8-formula-unit SrTiO3 perovskite supercell with 1 Ba substituted for Sr and 1 Zr for Ti, one quasi-random cell, stress-free by DFT (LDA) (remark: not checked against measurements) → excess energy over a mechanical mixture of 0.875 perovskite SrTiO3 and 0.125 perovskite BaZrO3 75.6 meV per formula unit
amorphous In-Ga-Zn oxide (In:Ga:Zn = 1:2:1), Ga atom (neighbours O at 1.92, 1.93, 1.98 and 2.06 Å; H at 1.66 Å; nearest metal Zn at 2.88 Å; 1.66 Å from the defect) at an O vacancy holding one H (charge +1; as H on metal; the missing O was bonded to 1 In, 1 Ga and 1 Zn; nearest metals Zn at 2.0 Å, Ga at 2.0 Å, In at 2.9 Å, Ga at 3.1 Å and Ga at 3.2 Å) by HSE06 on r²SCAN geometries (remark: such values missed their lab check; a learned potential made the glass) → C_Q(⁷¹Ga) -10.5 MHz, η_Q 0.36
Q³ α-cristobalite SiO2(101) surface (4.9 SiOH nm⁻²), band of the bend of OH bonded to Si (mixed with the Si-O stretch of OH bonded to Si; motion of the slab's own bonds; the higher in wavenumber of 2 such; 4 modes per cell) at the reacting site before the step O-SiMe3* + Al2Me6 → O-Al2Me5* + SiMe4 (earlier: SiMe3(NMe2) binds at O-H and loses NMe2 as HNMe2), 1.6 nm² cell by r²SCAN+rVV10 → proportion of the band due to the named motion 55 %
reaction of Sn(OH)3-OGa(OH)2(H2O) with HF in water breaking the Sn-O bond (cluster model of an In, Ga, Zn or Sn oxide such as IGZO or ITO), 3 further explicit waters, etchant at 1 mol/L, a path on which the metal first binds the new group by ωB97M-V/C-PCM//B3LYP-D4 (remark: this method missed its lab check; includes the metal's uptake of water; the metal may hold too few waters; forms with a further bridge, which can be much lower, were left out) → Gibbs free energy of association of the separated reactants into the reactant complex at 25 °C -80.4 kJ mol⁻¹, Gibbs energy of activation for TS1 measured from the separated reactants (Sn-F formation and H transfer, 25 °C) -50.2 kJ mol⁻¹, Gibbs free energy of the intermediate (bond intact, new non-water ligand on the metal) relative to the separated reactants at 25 °C -114.6 kJ mol⁻¹, Gibbs free energy of TS2 (Sn–O bond cleavage with H transfer) relative to the separated reactants at 25 °C -54.7 kJ mol⁻¹
(100) face of β-ZrF4, ligand transfer F* + SiCl4 → Cl* + SiFCl3, which hands Cl to a top Zr atom (originally bonded to 6 F; already with 1 Cl in place of as many F), 1.54 nm² cell by transition-state theory on HSE06-D3(BJ)//r²SCAN+rVV10 (remark: r2SCAN+rVV10 missed its lab check on barriers) → log10 of the reaction rate per free site (s⁻¹) from the gas at 1 Torr and 150 °C -4.5, log10 of the reaction rate per free site (s⁻¹) from the gas at 1 Torr and 250 °C -3.6, log10 of the reaction rate per free site (s⁻¹) from the gas at 1 Torr and 350 °C -2.9, log10 k (k in s⁻¹) at 150 °C, starting from the adsorbed state 0.9, log10 k (k in s⁻¹) at 250 °C, starting from the adsorbed state 2.9, log10 k (k in s⁻¹) at 350 °C, starting from the adsorbed state 4.2
P21/c ZrO2, clamped to the polar phase's (011) plane at -3% biaxial strain, in its own lowest orientation by HSE06 on r²SCAN+rVV10 geometries (remark: not checked against measurements) → energy of the highest filled state with respect to the polar Pca2_1 film's, with the anions as the alignment reference -0.13 eV, conduction band minimum relative to that of the polar Pca21 film (aligned at the anions) -0.15 eV
amorphous phase of In-Ga-Zn-O with 5:1:3 cation stoichiometry, O atom (bonded to 4 In; to 3 In and 1 Zn without the defect; 3.90 Å from the defect) at an O vacancy (charge +2; the missing O was bonded to 2 In and 2 Zn; nearest metals In at 2.1 Å, Zn at 2.4 Å, In at 2.5 Å, Zn at 2.7 Å and Zn at 2.9 Å) by DFT-r2SCAN (remark: such values missed their lab check; a learned potential made the glass; includes a lasting rearrangement of the glass) → C_Q(¹⁷O) 2.88 MHz, η_Q 0.65
bare Mo(110) substrate, ordered monolayer of the thiol C11H25NS (R-SH → RS* + ½ H2, R = 11-aminoundecyl), 4.77 molecules per nm², 1 per cell by rev-vdW-DF2 → total number of gauche linkages in the tails 0 per cell, average number of bonds to the surface 3 per molecule, average distance from the adsorbate's S to the surface Mo atoms it is bonded to 2.47 angstrom
fluorine-terminated m-HfO2(001) with a bridging F density of 7.6 nm⁻², surface Hf atom (bonded to 4 O and 2 F, and to N of the adsorbate; 1.0 Å below the adsorbate-free surface's top heavy atom) beside intact adsorbed NH3, coverage 0.95 per nm² by r²SCAN+rVV10 (remark: one of several forms of this termination; the surface is metastable, as it has a lower form) → minimum Hf–O bond length 1.94 angstrom, length of the longest hafnium–oxygen bond 2.25 angstrom, minimum Hf–F bond length 2.11 angstrom, length of the longest hafnium–fluorine bond 2.18 angstrom, Hf(surface)-N(adsorbate) bond distance 2.33 angstrom
short-circuited capacitor of tetragonal P4mm KNbO3(001) with Ru-terminated RuAl(001) electrodes, 16 cation planes thick, ending in NbO2 below and KO above, CsCl-type RuAl strained to fit the film, abrupt single-domain model, polarized toward the top interface by r²SCAN+rVV10 (remark: not checked against measurements; the electrode is strained by up to 5.8%) → out-of-plane strain ε_zz in the middle of the film (vs. bulk at the same in-plane lattice constants) -0.9 %
alpha-Al2O3 [R-3c], F on O's site next to N on O's site, charge -1, spin 1/2, about C1 symmetry, nucleus: O with 4 Al at 1.82 to 2.01 Å, 3.46 Å from the atom with the most spin by DFT-HSE06 (remark: this charge is never the stable one) → oxygen-17 hyperfine interaction tensor eigenvalue closest to zero -21.0 MHz, principal component of A(¹⁷O) with the second-largest magnitude -21.1 MHz, ¹⁷O principal hyperfine coupling constant (largest in magnitude) -24.6 MHz, core-polarisation term of the isotropic ¹⁷O HFCC 0.30 MHz
bare Al(111) substrate, ordered monolayer of the phosphonic acid C6H7O3P (R-PO(OH)2 → RPO3* + H2, R = phenyl), 4.15 molecules per nm², 2 per cell by rev-vdW-DF2 (remark: not checked against measurements; a thicker slab binds a little more weakly) → ΔE_rxn per molecule (vs uncoated surface + gas, negative if favourable) -3.54 eV, grafting energy per unit area from the vapour onto the ungrafted surface (negative = favourable) -14.7 eV/nm²